DFT results

## BaIr2GeAs [I4mm, #107]
r²SCAN results
average Bader charge of Ba: 1.33 e
average Bader charge of Ir: -0.59 e
average Bader charge of Ge: 0.03 e
average Bader charge of As: -0.18 e

## Sc6Mg2O [Fm-3m, #225]
r²SCAN results
volume: 20.9 A^3/atom

## Fe4Pd5Pt [P4/mmm, #123]
r²SCAN results
number of electrons in occupied 3d states per Fe atom: 6.5
occupied Fe 3d band center relative to the Fermi level: -3.26 eV
number of electrons in occupied 4d states per Pd atom: 9.3
occupied Pd 4d band center relative to the Fermi level: -3.37 eV
number of electrons in occupied 5d states per Pt atom: 9.0
occupied Pt 5d band center relative to the Fermi level: -2.85 eV

## Sc3Zr5N8 [R-3m]
r²SCAN results
resistivity–mean free path product along the worst axis: 11.4 ×10⁻¹⁶ Ω m²

## Ag3Al4 [Imm2, #44]
r²SCAN results
average Bader charge of Ag: -0.69 e
average Bader charge of Al: 0.52 e

## Sc4RhZnGa2 [R-3m]
r²SCAN results
average Bader charge of Sc: 1.47 e
average Bader charge of Rh: -1.97 e
average Bader charge of Zn: -1.12 e
average Bader charge of Ga: -1.40 e

## Sc4BiSe2 [Cmcm, #63]
r²SCAN results
volume: 22.7 A^3/atom

## MnAl2H5 [I4mm, #107]
r²SCAN results
electron effective mass m*: 0.96 m_0

## LiNpRh2 [P4/mmm, #123]
r²SCAN results
avg. Bader vol. (Li): 3.1 Å3
avg. Bader vol. (Np): 19.1 Å3
avg. Bader vol. (Rh): 21.1 Å3

## Mg2ZnGa [P21/m]
r²SCAN results
average Bader charge of Mg: 1.51 e
average Bader charge of Zn: -1.39 e
average Bader charge of Ga: -1.64 e

## ZrRhPt6 [P4/mmm, #123]
r²SCAN results
reflectivity for light of wavelength 450 nm: 63 %
reflectivity for light of wavelength 550 nm: 64 %
reflectivity for light of wavelength 633 nm: 62 %
reflectivity for light of wavelength 650 nm: 61 %

## TaNbRu [P3m1]
r²SCAN results
average Bader charge of Ta: 0.87 e
average Bader charge of Nb: 0.48 e
average Bader charge of Ru: -1.35 e

## Na10Se4S [I4/m]
HSE06 results
computed minimum direct band gap: 3.13 eV
bandgap calculated with spin–orbit coupling (SOC): 3.02 eV
computed lowest direct bandgap including spin-orbit interaction: 3.02 eV

## MgIn2Sn [Cmmm, #65]
r²SCAN results
computed VBM–CBM gap: 0.00 eV

## Ba2CaSnS4 [P2/m, #10]
r2SCAN+rVV10 shifted to the HSE06 gap results
long-wavelength index of refraction: 2.46
ε_∞: 6.07
RI at 589 nm: 2.66
long-wavelength birefringence: 0.043
589 nm birefringence: 0.044
lowest photon energy with direct absorption coefficient α_dir ≥ 1 μm⁻¹: 2.71 eV

## Ag2PS3 [P2_1/c, #14]
r²SCAN results
formation enthalpy: -0.27 eV/atom

## Chevrel-phase CuMo3S4 [P-1, #2]
r²SCAN results
stiffness coefficient c11: 177 GPa
stiffness coefficient c12: 44.9 GPa
stiffness coefficient c13: 75.6 GPa
stiffness coefficient c22: 162 GPa
stiffness coefficient c23: 50.9 GPa
stiffness coefficient c33: 182 GPa

## Ca2Zn(PO4)2·2H2O [P-1]
r²SCAN results
energy above the hull (EAH): 0.0 meV per atom
cohesive energy E_c: 4.91 eV/atom
crystal density: 3.33 g/cc

## full-Heusler Co2ZrGa
r²SCAN results
lightness in the CIE L*a*b* color space: 74
CIELAB a*: 1
CIELAB yellow-blue coordinate b*: -5
C* value in CIELAB color space: 5

## La2Mg2Ni15 [R-3m, #166]
r²SCAN results
magnetization: 0.25 T
spin polarisation P(E_F): -52 %

## LaAu2Ga2 [I4/mmm, #139]
r²SCAN results
bulk modulus B: 100 GPa

## Cs3TaCl7 [P4/mbm]
r2SCAN+rVV10 results
computed VBM–CBM gap: 0.38 eV

## La2CrVS6 [P21/c]
r²SCAN results
m*_DOS (electrons): 2.0 m_0
effective density of states in the conduction band at 300 K: 7.2e+19 cm^-3
splitting between the lowest CB and the next like-spin CB: 0.00 eV
separation between the spin-up and spin-down conduction band minima: 0.64 eV
effective mass of a hole (m*_h): 2.4 m_0
density of states effective mass of holes: 2.0 m_0

## Zr6Pd7Ga16 [Fm-3m, #225]
r²SCAN results
average Bader charge of Zr: 1.35 e
average Bader charge of Pd: -1.02 e
average Bader charge of Ga: -0.06 e